Compound & System & Functional & Remark & Result \\
\hline
gaseous BMe2(NHtBu) & name: (tert-butylamino)dimethylborane & ωB97X-D3(BJ) & - & center–ligand internuclear distance R(B–C) 1.588 Å; internuclear separation R(B–N) 1.405 Å; θ(C–B–C) 118 °; smallest ∠(C–B–N) 117 °; θ_max(C–B–N) 125 ° \\
Si-I & Au–In complex (Au_Si–In_Si), total magnetic moment 2 μB for q = 0 and 1 μB for q = -1 & HSE06 & the spin is unsure; such values missed their lab check & PL band width W(0 K) for electron capture by the 0 state 0.10 eV; PL FWHM (0 K, hole capture, initial charge -1) 0.10 eV \\
first intermediate (INT1) of the GeCl2(OH)-OGeH3 + HF2⁻ reaction in water (Ge–O bond cleavage, cluster model of GeO2) & 3 further explicit waters, etchant at 1 mol/L, associative path; at this point: adduct & ωB97M-V/SMD//B3LYP-D4 & - & WBI(Ge–O_leaving) 0.74; q_IAO(central Ge) 1.48 e; IAO charge on the leaving O -0.90 e; Wiberg bond index (WBI) for the new Ge-F bond 0.47 \\
hexagonal GaN & Na dopant on a Ga site, total magnetic moment 3 μB for q = +1 and 2 μB for q = 0 & r2SCAN & the spin is unsure & ΔQ (+1/0) 1.14 amu^½ Å; maximum atomic displacement between charge states +1 and 0 0.07 Å \\
gas-phase dissociative ionization e⁻ + SnH3Me → SnH3 + CH3⁺ + 2 e⁻ & - & PBE0-D3(BJ)//ωB97X-D3(BJ) & not checked against measurements & 0 K thermochemical limit for the reaction 12.83 eV \\
gas-phase ion-pair formation e⁻ + PhCF3 → C7H4F3⁺ (SMILES FC(F)(F)c1[c]cccc1) + H⁻ + e⁻ & parent molecule: trifluoromethylbenzene & B2GP-PLYP-D3(BJ)//ωB97X-D3(BJ) & not checked against measurements & 0 K thermochemical limit for the reaction 13.05 eV \\
reaction Ru(dmpd)* → Ru* + dmpd* on Ru(0001) & dmpd: 2,4-dimethylpentadienyl & optB88-vdW//rev-vdW-DF2 & the same calculation in rev-vdW-DF2 missed its lab check; the barrier may be too low, as DFT didn't follow the whole path & Ea from the adsorbed reactant 0.83 eV \\
Si0.5Ge0.5(100)-2×1 passivated with one hydrogen atom per dimer atom & recoil ejection of GeH from the surface, kick along the outward normal to the group GeH as a whole, which has 2 Ge-Ge and 1 Ge-Si bonds to the surface and whose Ge lies 1.45 Å below the highest atom, 1.22 nm² cell at 0 K, one trajectory after a recoil of 8.735 eV & r²SCAN molecular dynamics & - & magnetic moment summed over the atomic spheres of the GeH at 118.23 fs 0.09 Bohr magnetons; magnetic moment summed over the atomic spheres of the GeH at 149.83 fs 0.21 Bohr magnetons; magnetic moment summed over the atomic spheres of the GeH at 194.9 fs 0.34 Bohr magnetons \\
atomic O adsorbed on Ir(111) precovered with 2.9 CH2CHCH2 per nm² & 1.03 nm² cell & rev-vdW-DF2 & - & net QTAIM charge on the adsorbate -0.82 e; ΔΦ_ads 0.10 eV; highest unscaled harmonic adsorbate frequency ω_max 485 cm-1 \\
gas-phase reaction Ru(EtCp)2 + H2 → Ru(EtCp)H + EtCpH & - & r²SCAN-D4//PBE0-D3(BJ) & not checked against measurements; the saddle lies below the separated products; oxidative addition wasn't searched & enthalpy of activation at 298 K (one step, relative to separated reactants) 258.4 kJ/mol \\
Σ9 (221)[1-10] symmetric tilt grain boundary in diamond-cubic C & - & RPA & not checked against measurements; a coarse k-mesh & grain boundary energy per unit area 1.317 J/m2 \\
face-centered cubic Al & cell and coordinates from the r²SCAN meta-GGA & PBEsol & - & ballistic-limit conductance per cross-sectional area, current crossing the (001) plane 1.54 ×10¹⁵ S/m²; ballistic-limit conductance per cross-sectional area, current crossing the (110) plane 1.45 ×10¹⁵ S/m²; ballistic-limit conductance per cross-sectional area, current crossing the (111) plane 1.47 ×10¹⁵ S/m² \\